gaseous SnI3⁺, singlet, cation of: tin triiodide
functional: ωB97X-D3(BJ)
energy of zero-point vibrations: 0.058 eV

gaseous SiCl3(OH)⁻, doublet, anion of: trichloro(hydroxy)silane
functional: ωB97X-D3(BJ)
energy of zero-point vibrations: 0.507 eV
lowest normal-mode frequency (harmonic): 101 cm^-1
maximum harmonic vibrational wavenumber: 3878 cm^-1